First-principles data

Within r2SCAN, an O vacancy with 2 Al in place of Hf and Zr beside it near the interface of orthorhombic Hf0.5Zr0.5O2(100) on amorphous SiO2 (0.3 Å into the orthorhombic Hf0.5Zr0.5O2 from interface 1) (remark: one site in one model; involves a charge at which the stack's own anions bond to each other; the same calculation in HSE06 missed its lab check) is found to have a trap energy above the o-Hf$_{0.5}$Zr$_{0.5}$O$_2$ valence band maximum, +2/0 transition of 0.72 eV.